Calculated properties

Mg2PN3 (space group Cmc21), -1.2% biaxial strain in the (100) plane
functional: r²SCAN
reciprocal of the direction-averaged inverse hole effective mass: 1.140 m_e
strain energy per atom: 3.137 meV atom⁻¹
⟨σ∥⟩ (tension positive): -3.644 GPa